First-principles data

Calculations on H_{i} in MnP-type PtGe (space group Pnma) with r2SCAN yield a binding energy of one added H atom of -1.18 eV, a volume that one added H atom takes up of 8.9 Å³ and a change of the cell's net moment with one H atom added of 0.00 μB.

Calculations on the Σ = 5 (310) boundary in tantalum with two B segregants with PBE yield a boundary energy of -1.09 J/m², a work of separation of 5.08 J/m², an embrittling potency of -1.74 eV per solute and a segregation energy of the least bound solute of -2.74 eV.

Calculations on α-Al2O3 (space group R-3c) with r2SCAN yield a density of 3.99 g/cm³ and a cohesive energy of 6.45 eV/atom. Measurements on it find a density of 4 g/cm³ (corundum, 298 K) and a cohesive energy of 6.342 eV per atom (hexagonal, 0 K).

With r2SCAN, we obtain for a (10-11)-oriented surface of LiPt intermetallic (space group P-6m2) a surface energy of 1.41 J/m².

With r2SCAN+rVV10, we obtain for Sr2TeCl2 (space group P-3m1) a net moment of 0.00 μB per atom.

Calculations on ZrP2S6 (space group P4_2/m) with vdW-DF3-opt2 yield a volume of 23.4 Å³ per atom.

Calculations on Ca3(CN2)S2 (space group C2/m) with r2SCAN yield a density of 2.48 g/cm³, an energy above competing phases of 43 meV/atom and a cohesive energy of 5.37 eV/atom.

With r2SCAN+U, scaled to measurement, we obtain for LiZnVO4 (space group R3) an energy of Mn²⁺'s emission from r2SCAN+U of 2.17 eV.

Calculations on the (11-28) surface of Ba3BiBO3 (space group P63/mmc) with r2SCAN+rVV10 yield a surface energy of 0.76 J/m².

With HSE06, we obtain for TlAl4P3S2 (space group P-4m2) a calculated least direct gap of 2.34 eV.

Calculations on BaNH (space group Cmcm) with r2SCAN+rVV10 yield a net moment of 0.00 μB per atom.

With HSE (32% exact exchange), we obtain for C in Al42In6N48 an energy over the unstrained binaries of 69 meV per cation.

With RPBE, we obtain for a (01-11)-oriented surface of ZrCu2P2 (zirconium copper phosphide) (space group P-3m1) an adsorption energy of H by RPBE of 0.75 eV, an adsorption energy of CH3 by RPBE of 1.33 eV and an adsorption energy of H less that of CH3 by RPBE of -0.57 eV.

Calculations on Zn-doped InP (10^16.72 cm⁻³) grown at 800 °C with an anion share of 0.55 with r2SCAN (remark: an upper limit) yield a log10 of the compensating charge per cm³ of 12.

With PBEsol, we obtain for Si-face 3C-SiC(111) with 1/3 ML each of CH3, H and P under +1% strain a grafting energy of 0.526 eV per site.

Calculations on Tl3AsTeS2 (space group P212121) with HSE06+D3 yield an energy of formation of -0.28 eV per atom.